{"compound": "Ag3Sn", "space_group": "I4/mmm, #139", "system": "neutral silver vacancy defect (site 2 of 2), supercell of 32 atoms, under silver-rich conditions", "method": "HSE06", "remark": "doubtful: it includes the strain energy of another functional's geometry", "formation enthalpy [eV]": 0.37}
{"compound": "RhPdNiAl", "space_group": "F-43m, #216", "system": "(1 1 0) surface plane, film 8.4 angstroms in thickness", "method": "PBEsol", "density of states N(E) averaged over approximately E_F ± 0.2 eV [states/eV per atom]": 1.108, "spin polarization ratio near the Fermi energy [%]": -58.52, "maximum local spin moment [μB]": 0.604}
{"compound": "LaAuSi", "space_group": "P-6m2", "system": "(11-20) surface, 4.3 Å film", "method": "r2SCAN", "average nearest-neighbour interatomic distance [Å]": 2.678, "film thickness measured between the outermost atomic centers [Å]": 2.143, "minimum nearest-neighbour distance [Å]": 2.457}
{"compound": "BSF", "space_group": "P21/m, #11", "system": "neutral fluorine vacancy defect, supercell size: 24 atoms", "method": "optB86b-vdW+SOC", "theoretical max. energy gap near E_F [eV]": 1.777, "theoretical gap between the highest occupied and lowest unoccupied levels [eV]": 1.114}